First-principles data

With r2SCAN, we obtain for CdZn4Se4S (Imm2) a largest electro-optic tensor element rij of 3.07 pm/V, a largest product of the cubed refractive index and the Pockels coefficient of 47.8 pm/V and a maximum n³r/ε with ε along the applied field of 5.04 pm/V.
Calculations on Dy2O2Te (I4/mmm) with HSE06 yield a Seebeck coefficient S of the undoped material at 900 K of 546 μV/K.
Calculations on electrons as charge carriers in sodium beryllium fluoride (Na2BeF4) (P2_1/c, No. 14) with HSE06 + spin-orbit coupling yield a Seebeck coefficient at room temperature and a carrier concentration of 1e+18 cm⁻³ of -433 μV/K, a Seebeck coefficient at room temperature and a carrier concentration of 1e+19 cm⁻³ of -240 μV/K and a Seebeck coefficient at room temperature and a carrier concentration of 1e+20 cm⁻³ of -83 μV/K.
Calculations on PdAuTeO6 (C2/c, No. 15) with r2SCAN yield an averaged Pd self-IFC of 592 N/m, an averaged Au self-IFC of 195 N/m, an averaged Te self-IFC of 593 N/m and an averaged O self-IFC of 216 N/m.
Calculations on yttrium iridium germanide (YIrGe2) (Immm, No. 71) with r2SCAN (remark: without LO-TO splitting) yield a maximum zone-center phonon frequency (no LO-TO splitting) of 265 cm⁻¹.
With r2SCAN, we obtain for SrBOF3 (P21/c) an rms displacement u_rms of O along [100] at T = 298 K of 0.126 angstrom, a u_rms(O) along b at 298 K of 0.093 angstrom, a root-mean-square displacement of oxygen along the c axis at 298 K of 0.075 angstrom, an rms displacement u_rms of F along [100] at T = 298 K of 0.113 angstrom, a u_rms(F) along b at 298 K of 0.113 angstrom and a root-mean-square displacement of fluorine along the c axis at 298 K of 0.110 angstrom.
Calculations on NdSeF (P4/nmm) with r2SCAN yield an averaged Nd self-IFC of 141 N/m, an averaged Se self-IFC of 111 N/m and an averaged F self-IFC of 73 N/m.
With r²SCAN + spin-orbit coupling, we obtain for hole transport in rubidium tin oxide (Rb2Sn2O3) (R-3m, No. 166) a Seebeck coefficient at 600 K and a carrier concentration of 1e+18 cm⁻³ of 416 μV/K, a Seebeck coefficient at 600 K and a carrier concentration of 1e+19 cm⁻³ of 226 μV/K and a Seebeck coefficient at 600 K and a carrier concentration of 1e+20 cm⁻³ of 83 μV/K.